## Nb₂WB₂ (space group P4/mbm, no. 127)
DFT-r2SCAN results
formation energy: -0.7 eV per atom

## Li3TaO4 (space group P4/mmm)
DFT-r2SCAN results
formation energy: -2.5 eV per atom

## ikaite (CaCO₃·6H₂O)
diffusion Monte Carlo on cohesion (with LDA's fixed nodes) results
cohesive energy by diffusion Monte Carlo: 4.06 eV per atom

## Mn₂FePt (space group P4/mmm, no. 123)
DFT-PBE results
density: 11.45 g/cm³
energy above competing phases: 40 meV/atom
cohesive energy: 4.76 eV/atom
states at Fermi level: 0.64 per eV per atom